Computed values

At the r²SCAN level, hexagonal Sr$_{3}$Ca$_{3}$Sn$_{2}$Si (P-62c) shows an energy of mixing from SrCaSn and SrCaSi in the P-62m structure of 5.747 meV/atom.
According to vdW-DF-C09, hexagonal Sr$_{3}$Ca$_{3}$SnSi$_{2}$ (P-62c) (remark: doubtful: it includes the strain energy of another functional's geometry) has an energy of mixing from SrCaSn and SrCaSi in the P-62m structure of 7.862 meV/atom.